Cu(111) with one in four surface atoms substituted by Ag was studied in r2SCAN+rVV10 (remark: the added element's arrangement is assumed), where its work function equals 4.86 eV. Within GGA-PBEsol, the N/Ru(0001) adsorption system (θ_N = 1/4 ML) (remark: the added element's arrangement is assumed) is found to have a work function of 5.39 eV.